## Mg2Sc3Pd3 (P63/mcm), neutral missing Sc atom (v_Sc), 32-site supercell, all Δμ = 0 relative to the elemental phases
HSE06 results
remark: doubtful: it includes the strain energy of another functional's geometry
formation energy: 2.76 eV

## Rb2CoI4 (P21/m), neutral I interstitial, 28-atom cell
PBEsol results
net spin moment of the cell: 11 μB
largest spin moment on one atom: 2.247 μB

## Sr2CoAuN (P4/mmm), Ga substituting for Au, 1 in 6
r²SCAN results
substitution energy: 1.16 eV

## wurtzite magnesium telluride (P63mc)
HSE06 results
lattice constant a: 4.579 Å
lattice constant c: 7.443 Å
experimental value: a = 4.54, c = 7.39 Å (wurtzite, 298 K)

## NiCu2Al3 (P4/mmm), (101) slab, thickness t = 11.2 Å
LDA results
work function: 4.45 eV

## KPbP (P63mc), neutral Pb vacancy, 24-atom cell
HSE06 results
calculated widest gap near the Fermi level: 0.840 eV
calculated gap between filled and empty levels: 0.000 eV

## NaLa2RuO6 (P21/c), Li substituting for Na, 1 in 4
r²SCAN results
remark: not the ground state
lattice constant a: 5.590 Å
lattice constant b: 5.882 Å
lattice constant c: 9.706 Å
mean distance from the doped site to its 6 nearest neighbours: 2.203 Å
change in volume per atom: -1.644 %

## SrAg4Ge2 (Cmmm), (100) slab, thickness t = 11.0 Å
HSE06 results
remark: doubtful: it includes the strain energy of another functional's geometry
surface energy: 0.93 J/m2

## Sc2TiRu3Si3 (Cm)
r²SCAN results
density of states within about 0.4 eV of the Fermi level: 0.387 states/eV per atom

## Sc6Zn5Si (Cmmm)
MACE-MPA-0 (machine-learned potential) results
volume: 18.3 Å³/atom

## LaZn3N3 (P63/mmc), Ga substituting for Zn (4-fold site), 1 in 18
WC results
remark: doubtful: it includes the strain energy of another functional's geometry
substitution energy: 0.24 eV

## Ca3Ag2Ga (P4/mmm)
PET-OMAD-S (machine-learned potential) results
formation energy: -0.34 eV/atom

## Sc8PdCu2 (C2/m), neutral Cu on the Sc site (Cu_Sc) (site 1 of 4), 33-atom simulation cell
PBEsol results
density of states within about 0.4 eV of the Fermi level: 0.971 states/eV per atom

## lead hexafluorozirconate, thin film exposing the (110) face, around 9 angstroms thick, outermost fluorine swapped out for chlorine
HSE03 results
calculated band gap: 5.18 eV

## Mg6Rh2Pt (P-3m1), Ni substituting for Rh, 1 in 8
PBEsol results
substitution energy: 1.01 eV

## Co4Cu5AgAl4 (P-1)
MACE-MPA-0 (machine-learned potential) results
volume: 12.5 Å³/atom

## SrAu2ZnSn (I-4m2), (100) slab, thickness t = 8.8 Å
r2SCAN+SOC results
remark: doubtful: it includes the strain energy of another functional's geometry
surface energy: 0.82 J/m2

## Hf3ZrSeTe7 (Cm)
r2SCAN+rVV10 results
density of states within about 0.4 eV of the Fermi level: 0.207 states/eV per atom

## LaRuIn4 (Pmma)
PBEsol results
volume: 22.9 Å³/atom

## ZrTiNb2Ni4Si8 (I4mm)
SevenNet-l3i5 (machine-learned potential) results
formation energy: -0.70 eV/atom

## Sr3Zn2Sn2 (Immm)
PBEsol results
density of states within about 0.4 eV of the Fermi level: 0.517 states/eV per atom

## MgV2P2O10 (C2/m)
LDA+U results
largest spin moment on one atom: 1.014 μB

## VNi7 (P-6m2)
PBEsol results
density of states within about 0.4 eV of the Fermi level: 1.589 states/eV per atom

## CuHg2BSe4 (I-4), Cd substituting for Cu, 1 in 5
r²SCAN results
lattice constant a: 5.885 Å
lattice constant c: 10.61 Å
mean distance from the doped site to its 4 nearest neighbours: 2.630 Å
change in volume per atom: 2.396 %